DFT results

r2SCAN ΔSCF on r2SCAN+rVV10 geometries run on La2O3(0001) (hexagonal phase, clean surface), Si atom (in C3H9Si; bonded to 3 C, and to O of the surface) of reacted SiMe3Cl (split into C3H9Si (on O) and Cl (on La)), coverage = 0.83/nm2 (remark: its lab check passed, but had no case like this; other products may be lower; a little less sure, as it converged slowly) finished: Si 2p3/2 binding energy (referenced to the vacuum level of the adsorbate-free surface, calibrated to one measured line) = 105.50 eV
DFT-PBEsol run on rhombohedral perovskite AlLaO3, He hopping between interstitial positions, path: the lowest for long-range travel, charge 0 (remark: not checked against measurements) finished: migration energy = 0.85 eV
LAK on r2SCAN geometries run on amorphous indium gallium zinc oxide with an atomic ratio of In:Ga:Zn = 1:2:1, O atom (bonded to 3 Ga at 1.80 to 1.97 Å), quenched sample no. 8, free of defects (remark: such values missed their lab check; a learned potential made the glass) finished: ¹⁷O C_Q = 5.28 MHz
hybrid DFT (HSE06) run on monoclinic ZrO2 (P2_1/c, monoclinic), (N_O + Ti_Zr) complex, lowest formation energy configuration for each q (remark: the supercell may bias an open shell's anisotropy; not checked against measurements) finished: lowest principal elastic dipole moment at charge +2 and E_F = E_v (positive sign: defect expands the lattice) = -7.1 eV, elastic dipole P_mid (intermediate eigenvalue, positive for outward expansion of the crystal), charge +2, E_F = VBM = -5.3 eV, highest elastic dipole principal value for the defect with charge +2, Fermi level at the top of the valence band (expansion positive) = 1.6 eV
r2SCAN molecular dynamics run on monoclinic HfO2(-111) with oxygen replaced by sulfur at 6.9 per nm², starting from the clean surface, recoil ejection of Hf from the surface, kick along the outward normal to the Hf atom, which has 5 Hf-S bonds to the surface and lies 1.21 Å below the highest atom, 1.31 nm² cell at 0 K, one trajectory after a recoil of 16.09 eV, the departing fragment being the kicked atoms with any ligands that hung on them, less any that have broken away finished: fragment magnetic moment from atomic-sphere integration, t = 13.99 fs = 0.00 Bohr magnetons, fragment magnetic moment from atomic-sphere integration, t = 25.63 fs = 0.00 Bohr magnetons, fragment magnetic moment from atomic-sphere integration, t = 40.42 fs = 0.00 Bohr magnetons, fragment magnetic moment from atomic-sphere integration, t = 53.45 fs = 0.00 Bohr magnetons, fragment magnetic moment from atomic-sphere integration, t = 70.38 fs = 0.00 Bohr magnetons, fragment magnetic moment from atomic-sphere integration, t = 88.38 fs = 0.00 Bohr magnetons
PBEsol on HSE06 geometries run on C (Fd-3m), Au on C's site, charge +1, spin 1, about C3v symmetry, nucleus: C with 3 C at 1.50 Å and 1 Au at 1.90 Å, 1.9 Å from the atom with the most spin finished: isotropic ¹³C hyperfine coupling constant = -2.02 MHz, axial component b of the carbon-13 hyperfine tensor (A∥ = a + 2b) = -0.42 MHz, Voronoi atomic spin population ρ = 0.014 electrons
LAK on r2SCAN geometries run on amorphous In-Zn-O with In:Zn = 2:1, In atom (bonded to 5 O; 3.66 Å from the defect) at two interstitial H from a split H2 (charge 0; as one H on metal and a hydroxyl; the metals nearest to either H are Zn at 1.6 Å, Zn at 1.7 Å, In at 2.6 Å, Zn at 2.6 Å and In at 2.6 Å) (remark: such values missed their lab check, which had only other elements; a learned potential made the glass) finished: quadrupole coupling constant C_Q of ¹¹⁵In = -180 MHz
DFT (r2SCAN) run on amorphous In-Zn-O with In:Zn = 1:2, In atom (bonded to 6 O; 3.84 Å from the defect) at an O vacancy (charge 0; the missing O was bonded to 2 In and 1 Zn; nearest metals In at 1.6 Å, Zn at 1.6 Å, In at 2.1 Å, Zn at 2.9 Å and Zn at 3.2 Å) (remark: such values missed their lab check, which had only other elements; a learned potential made the glass; the sign means little, as η is near 1) finished: quadrupole coupling constant C_Q of ¹¹⁵In = 176 MHz, quadrupolar asymmetry parameter η_Q = 0.95
r2SCAN+rVV10 run on germanium (100)-(2×1) whose dimers each hold one SH and one hydrogen, with all SH on the same side of the row, etch step (*Ge)2(*GeH)Ge(SH) + HF(g) → (*Ge)2GeF(SH) + *GeH2 (HF breaking the Ge-Ge dimer bond), site atom Ge initially bonded to S (2.26 Å) and three Ge (2.45, 2.46, 2.50 Å), 1.28 nm² supercell finished: interatomic Ge-F distance in the activated complex (bond made by the reaction) = 2.34 Å, interatomic Ge-H distance in the activated complex (bond made by the reaction) = 1.99 Å, F-H separation at the saddle point (bond broken in the reaction) = 1.02 Å, Ge–Ge distance at the saddle point, bond broken by the reaction = 3.53 Å, lower bound on the magnitude of the transition-state imaginary frequency = 170 cm⁻¹
RPBE//rev-vdW-DF2 run on dissociation of adsorbed Si2H6 into SiH3SiH2* and H* on Si-terminated Mo3Si(110) bearing 3.0 CO per nm², lateral cell area: 1.35 nm² (remark: the saddle has no imaginary mode on a rigid slab) finished: transition-state energy referenced to the vapor-phase reactant = -0.67 eV, ΔΔE_TS (covered − clean, each vs. gas phase) = -0.06 eV
harmonic transition-state theory on RPBE//rev-vdW-DF2 run on reaction IrCp(CO)2* → Ir(cyclo[CCHCHCHCH])(CO)2* + H* on Ir(111) precovered with 1.9 (Cp) per nm², lateral cell area: 1.61 nm² (remark: the layer has a lower arrangement that the search missed; may be too fast, as any rise to the separated fragments isn't counted) finished: log10 of the reactive sticking probability at 300 °C, assuming no blocking by the layer = -8.1
hybrid DFT (HSE06) run on rhombohedral Bi2Te3 (R-3m, rhombohedral), Fe_Bi center finished: nearest-neighbour Fe–Te distance, charge state 0 = 2.86 Å, displacement of Fe from the lattice site in charge state 0 = 0.30 Å, nearest-neighbour Fe–Te distance, charge state -1 = 2.86 Å, displacement of Fe from the lattice site in charge state -1 = 0.13 Å
PBEsol on HSE06 geometries run on diamond cubic Si (Fd-3m, cubic), (Pt_Si + S_Si) complex, charge +1, spin 1/2, about C1 symmetry, nucleus: Si with 1 Pt at 2.33 Å and 3 Si at 2.34 to 2.41 Å, 2.33 Å from the atom with the most spin finished: Voronoi atomic spin population ρ = 0.055 electrons
TASK run on La on Si's site near the interface of nitrided SiO2 on the polar faces of 4H-SiC, 2.9 Å into the 4H-SiC from interface 1, the Si face, (0001), of 4H-SiC against nitrided SiO2 (remark: one site in one model; a metastable level in HSE06) finished: Fermi level above the 4H-SiC VBM at which charge states +2 and +1 have equal formation energy = 0.22 eV
transition-state theory on PBEsol with r2SCAN+rVV10's prefactor run on Na adatom on Au(111) (remark: the same calculation in r2SCAN+rVV10 missed its lab check on barriers; only a scale, as the barrier is under 3 kT) finished: hopping rate per path in the easiest direction at 25 °C = 6.1e+11 s⁻¹, hopping rate per path in the easiest direction at 100 °C = 7.3e+11 s⁻¹, hopping rate per path in the easiest direction at 250 °C = 8.9e+11 s⁻¹, hopping rate per path in the easiest direction at 400 °C = 9.9e+11 s⁻¹
DD-PBE0 on HSE06 geometries run on β-Ga2O3 (C2/m, monoclinic), (Al_Ga + Ti_Ga) complex, charge 0, spin 1/2, on the Ga site with 6 O at a mean 2.00 Å and the Ga site with 6 O at a mean 2.00 Å, about C1 symmetry, nucleus: Ga with 6 O at 1.93 to 2.08 Å, 3.08 Å from the atom with the most spin finished: ⁶⁹Ga quadrupolar coupling constant C_Q = 7.67 MHz, Voronoi atomic spin population ρ = 0.006 electrons
r2SCAN ΔSCF on r2SCAN+rVV10 geometries run on zinc-blende ZnS(110) with one H2S per top-layer Zn, one third dissociated to SH + H, Cl atom (bonded to Zn of the surface; accepting 2 H bonds from S) of reacted HCl (split into Cl (on Zn) and H (on S)), coverage = 0.82/nm2 (remark: not checked against measurements; the surface is metastable, as it has a lower form; other products may be lower) finished: ΔBE(Cl 2p3/2) vs. Cl bonded to H in HCl(g) = -4.54 eV, initial-state contribution to the Cl 2p3/2 core-level shift relative to Cl bonded to H in gas-phase HCl = -1.49 eV, final-state relaxation contribution to the Cl 2p3/2 chemical shift from chlorine bonded to hydrogen in the free HCl molecule = -3.05 eV
RPBE on r2SCAN geometries run on ZrB2 (P6/mmm, hexagonal), vacancy-mediated Mn diffusion, on the Zr sublattice, in a pair with one Zr vacancy (remark: not checked against measurements; may not be converged with the cell's size) finished: binding energy of the solute–vacancy pair (positive values mean binding) = -0.02 eV
RPBE//rev-vdW-DF2 run on TaBr5 adsorbed on Si-terminated TaSi2(10-12) precovered with 17.7 Ta per nm², 1.53 nm² cell (remark: the same calculation in rev-vdW-DF2 missed its lab check on clean surfaces; the surface itself rearranges; an adsorbed state may be short-lived; it may split as it lands; the layer has a lower arrangement that the search missed) finished: binding energy to the surface (negative if bound) = -4.81 eV
r2SCAN+rVV10 run on compacted amorphous SiO2, reaction Si-O + NH3 → Si-NH2 + H-O of one molecule with one Si-O bond, at the transition state, at one 1.63 Å Si–O bond picked for a low product, with the attacked Si bonded to 4 O, and the leaving O to 2 Si at 138° to the bond (remark: the glass is a bond-switching model) finished: imaginary wavenumber ν̃‡ with the spectator glass atoms fixed = 92 cm⁻¹, distance of the departing oxygen atom from the attacked silicon atom = 3.05 Å, Si–N distance (attacked atom to the molecule's N) = 1.79 Å, d(N_molecule–H_transferred) = 1.05 Å, distance between the leaving-group oxygen and the transferring hydrogen = 1.86 Å
LAK on r2SCAN geometries run on amorphous Ga-Zn-O with Ga:Zn = 1:2, Zn atom (bonded to 4 O; 2.75 Å from the defect) at interstitial H (charge -1; as H on metal; nearest metals Zn at 1.7 Å, Ga at 1.7 Å, Ga at 2.7 Å, Zn at 2.8 Å and Zn at 3.1 Å) (remark: such values missed their lab check; a learned potential made the glass; usually not the lowest form at this charge) finished: electric quadrupole interaction constant C_Q(⁶⁷Zn) = -20.1 MHz
ωB97M-V/SMD//B3LYP-D4 run on Si(OH)F-Si + H2SO5 reaction (aqueous Si-Si oxidation, Si(100) modeled as an edge of the H-terminated Si10 cage), extra explicit H2O: 3, etchant: 1 M and preassociated, oxidation: multistep (remark: this method missed its lab check; a lower path may exist) finished: gas-phase electronic contribution to ΔG‡ at 25 °C = 52.5 kJ mol⁻¹, implicit solvation contribution to the free energy barrier at 25 °C = -49.5 kJ mol⁻¹, ZPE correction to the activation free energy at 25 °C = 5.3 kJ mol⁻¹, thermal enthalpy correction to ΔG‡ (excluding ZPE) at 25 °C = -2.6 kJ mol⁻¹, −TΔ‡S (25 °C) = 64.4 kJ mol⁻¹
DFT (r2SCAN) run on substitutional C at a Si site of the coincidence interface joining Si-terminated CoSi2(111) to body-centred cubic Ta(110), Si site, d = 0.1 Å from interface, 1.22 nm²/solute atom, surface cells 5:8, twist θ = 24.7°, ε(Ta) = 0.5% and -1.5% (remark: not checked against measurements; an idealized interface, with no sites tried inside the Ta; the solute relaxes over 1 Å off that site) finished: energy change on moving the solute from a substitutional site in bulk CoSi2 to the segregation site = -1.53 eV
r2SCAN+rVV10//rev-vdW-DF2 run on the reaction CH2C(CH)O* → CH2C(C)O* + H* on Al/Cu-terminated η2-CuAl(001) (axes b < c < a) (remark: not checked against measurements) finished: reaction energy for separately adsorbed reactants and products = 0.60 eV